Simulation summary

Formula; Symmetry; System; Theory; Remark; Result
CdTe₅; P2/m; constrained to the MnTe₅ lattice; HSE06 hybrid DFT; -; average DOS within approximately ±0.4 eV of the Fermi level 0.346 states/eV per atom
ordered GeS₀.₇₅Se₀.₂₅Te; P3m1; -; DFT-LDA; doubtful: it includes the strain energy of another functional's geometry; formation energy -0.03 eV atom⁻¹
ordered Ga₀.₆₂₅Al₀.₃₇₅Te₀.₁₂₅Se₀.₈₇₅; P3m1; biaxially strained by -2.25% in the (0001) plane, cell otherwise fixed; HSE06+D3(BJ); -; computed band gap Eg 0.61 eV
PdPtNi2; P4/mmm; -; EAM (force field); -; volume 12.8 Å³/atom